Relaxed structures from a DFT study of an O vacancy near the interface of HfO2 on GaN(0001)

They can include metastable forms and reference structures, such as a clean host or a free molecule. Learned potentials proposed many of the starting structures, and made any amorphous part.

A reaction's end (Ga75H5Hf36N75O72, charge +1), relaxed in HSE06:
263
Lattice="11.4785 0 0 -0.4415 11.47 0 0.3635 -0.1144 23.3649" pbc="T T T"
N 6.717 0.428 0.088
N 8.967 2.604 0.09
N 5.781 3.368 0.073
N 2.571 3.984 0.12
N 4.887 6.404 0.138
N 10.247 7.875 0.089
N 0.988 10.248 0.125
N 0.571 1.594 0.194
N 10.991 4.728 0.151
N 1.827 7.02 0.171
N 6.996 8.641 0.211
N 4.158 9.349 0.214
N 8.01 5.638 0.273
N 9.329 10.93 0.33
N 3.667 0.977 0.387
Ga 4.39 4.573 0.714
Ga 0.54 8.43 0.724
Ga 8.816 9.083 0.729
Ga 8.481 0.849 0.793
Ga 10.743 2.914 0.843
Ga 7.545 3.787 0.778
Ga 1.259 5.254 0.835
Ga 9.834 6.11 0.827
Ga 2.792 10.597 0.785
Ga 5.392 1.627 0.886
Ga 2.243 2.195 0.917
Ga 3.556 7.618 0.92
Ga 5.835 10.089 0.852
Ga 6.636 6.863 0.958
Ga -0.343 11.395 0.997
N 4.439 4.58 2.717
N 0.5 8.396 2.716
N 8.873 9.141 2.726
N 8.461 0.768 2.757
N 5.372 1.546 2.815
N 2.261 2.264 2.843
N 10.67 3.01 2.801
N 7.568 3.819 2.752
N 1.349 5.32 2.781
N 9.771 6.106 2.78
N 3.567 7.629 2.835
N 5.816 9.982 2.801
N 2.719 10.669 2.77
N 6.659 6.862 2.856
N -0.384 11.421 2.89
Ga 6.705 0.278 3.437
Ga 3.602 0.983 3.415
Ga 8.891 2.541 3.415
Ga 5.791 3.342 3.399
Ga 2.695 4.064 3.412
Ga 11.072 4.808 3.426
Ga 8.013 5.591 3.432
Ga 4.881 6.338 3.434
Ga 1.785 7.112 3.41
Ga 10.21 7.899 3.392
Ga 7.122 8.673 3.418
Ga 4.05 9.427 3.418
Ga 0.97 10.145 3.434
Ga 9.299 10.918 3.419
Ga 0.494 1.753 3.474
N 6.689 0.245 5.38
N 3.588 0.996 5.364
N 0.48 1.768 5.409
N 8.882 2.535 5.378
N 5.792 3.319 5.354
N 2.691 4.072 5.368
N 11.071 4.825 5.386
N 7.996 5.6 5.381
N 4.896 6.362 5.378
N 1.795 7.12 5.369
N 10.196 7.893 5.361
N 7.116 8.657 5.373
N 4.034 9.414 5.371
N 0.938 10.166 5.386
N 9.308 10.933 5.373
Ga 11.518 -0.028 6.001
Ga 8.448 0.748 6.02
Ga 5.358 1.52 5.97
Ga 2.259 2.274 5.981
Ga 10.639 3.047 6.038
Ga 7.56 3.815 6.002
Ga 4.461 4.58 5.991
Ga 1.358 5.34 6.007
Ga 9.758 6.114 6.019
Ga 6.665 6.878 6.008
Ga 3.565 7.636 5.996
Ga 0.474 8.389 6.019
Ga 8.873 9.158 6.03
Ga 5.795 9.927 6.011
Ga 2.706 10.681 6
N 5.362 1.506 7.912
N 2.253 2.275 7.924
N 4.464 4.583 7.934
N 2.695 10.684 7.948
N 11.511 -0.01 7.954
N 8.446 0.739 7.976
N 10.641 3.052 8.012
N 7.564 3.816 7.957
N 1.35 5.344 7.973
N 9.741 6.115 7.984
N 6.655 6.886 7.971
N 3.553 7.637 7.956
N 0.46 8.393 7.976
N 8.864 9.167 7.991
N 5.782 9.919 7.965
Ga 3.595 1.01 8.527
Ga 5.786 3.288 8.527
Ga 2.698 4.056 8.526
Ga 6.67 0.23 8.58
Ga 0.506 1.757 8.59
Ga 8.862 2.52 8.597
Ga 11.059 4.856 8.626
Ga 7.969 5.609 8.604
Ga 4.883 6.372 8.58
Ga 1.794 7.132 8.597
Ga 10.171 7.895 8.645
Ga 7.102 8.665 8.647
Ga 4.018 9.414 8.594
Ga 0.917 10.191 8.56
Ga 9.328 10.94 8.642
N 6.674 0.222 10.53
N 3.611 1.018 10.453
N 5.783 3.276 10.454
N 2.718 4.046 10.461
N 4.848 6.376 10.54
N 0.91 10.207 10.497
N 0.533 1.769 10.569
N 8.852 2.506 10.581
N 11.053 4.865 10.631
N 7.929 5.61 10.569
N 1.768 7.13 10.581
N 10.162 7.898 10.604
N 7.082 8.677 10.616
N 3.998 9.417 10.558
N 9.347 10.949 10.61
Ga 5.362 1.514 11.134
Ga 2.336 2.278 11.107
Ga 10.646 3.038 11.065
Ga 7.5 3.806 11.088
Ga 4.481 4.552 11.062
Ga 1.41 5.289 11.089
Ga 0.444 8.46 11.116
Ga 2.678 10.73 11.07
Ga 11.553 -0.018 11.248
Ga 8.415 0.685 11.172
Ga 6.606 6.903 11.189
Ga 3.534 7.65 11.189
Ga 5.742 9.961 11.232
Ga 9.67 6.141 11.29
Ga 8.855 9.171 11.347
O 5.327 1.361 12.938
O 10.584 2.783 12.919
O 4.706 4.384 12.899
O 1.916 5.251 12.905
H 8.835 9.266 12.902
O 2.51 11.02 12.862
O 2.472 2.396 13.014
O 7.43 3.701 12.971
O 0.645 8.634 12.995
O 0.331 0.051 13.126
O 8.306 0.633 13.11
O 9.264 6.285 13.069
O 6.188 6.917 13.061
O 3.392 7.78 13.103
O 5.588 9.993 13.11
Hf 8.789 2.529 13.867
Hf 1.5 7.018 13.866
Hf 0.654 1.883 13.989
Hf 6.271 5.127 14.146
Hf 5.12 8.289 14.135
Hf 3.938 0.82 14.152
Hf 3.213 4.232 14.23
Hf 1.256 10.187 14.337
O 11.412 6.016 14.737
Hf 6.974 11.165 14.693
Hf 9.381 6.177 14.999
O 6.855 9.093 14.963
O 1.903 0.779 15.137
O 9.111 4.077 15.061
O 3.153 10.424 15.135
O 1.427 3.362 15.236
O 10.493 1.784 15.371
O 3.982 2.544 15.413
O 2.465 5.879 15.357
O 5.607 0.421 15.54
O 7.809 1.73 15.536
O 7.378 6.302 15.546
O 1.494 8.259 15.473
O -0.12 10.137 15.819
O 6.163 4.085 15.86
O 8.582 10.755 15.929
H 4.617 5.486 16.111
O 4.323 8.383 16.076
O 9.664 7.946 16.222
Hf 0.677 4.947 16.326
Hf 10.78 0.175 16.696
Hf 6.029 2.234 16.72
Hf 7.834 8.87 16.673
Hf 9.392 3.099 16.905
O 9.894 5.284 16.911
Hf 2.907 7.212 16.914
Hf 4.23 10.427 16.859
Hf 2.564 2.228 17.003
O 4.633 5.793 17.079
Hf -0.044 8.566 17.191
O 6.25 10.177 17.155
O 2.386 4.335 17.364
Hf 6.798 5.409 17.472
O 0.745 6.599 17.48
O 0.888 1.245 17.565
O 3.584 0.536 17.668
O 7.599 3.41 17.67
O 11.349 3.657 17.665
O 6.957 7.471 17.892
O 2.01 8.913 17.861
O 4.47 2.892 18.045
O 9.872 1.423 18.07
O 10.641 10.193 18.217
O 6.103 0.912 18.335
O 8.19 9.583 18.689
O 4.417 9.818 18.829
Hf 3.665 4.739 18.872
Hf 10.362 5.561 18.89
O 3.226 6.783 18.899
O 8.38 5.743 18.95
O 10.402 7.604 19.106
Hf 11.576 2.259 19.213
O 5.755 4.968 19.186
Hf 6.362 10.577 19.2
O 2.339 2.634 19.309
Hf 4.329 1.247 19.57
O 10.075 3.658 19.686
Hf 7.9 7.613 19.723
Hf 2.866 8.879 19.69
Hf 9.643 10.496 19.963
O 8.342 0.171 20.444
O 11.389 0.601 20.371
O 1.749 5.018 20.4
O 6.417 8.912 20.449
O 2.313 10.62 20.388
O 5.575 2.55 20.621
O 5.694 0.103 20.727
O 1.367 7.755 20.816
O 9.049 8.743 20.995
Hf 6.185 4.455 21.08
O 4.041 4.705 21.054
O 10.204 5.847 21.085
O 3.995 7.855 21.132
O 6.906 6.477 21.202
O 11.19 9.844 21.202
O 2.98 1.429 21.349
O 0.312 2.95 21.268
O 7.943 3.411 21.282
Hf 10.85 7.826 21.291
Hf 7.078 1.364 21.5
Hf 2.261 3.301 21.455
Hf 2.69 6.417 21.518
Hf 1.46 -0.098 21.633
Hf 10.016 3.888 21.705
Hf 5.783 8.028 22.102
H 3.983 0.95 22.734
H 8.257 5.757 22.65
H 9.791 10.828 22.686
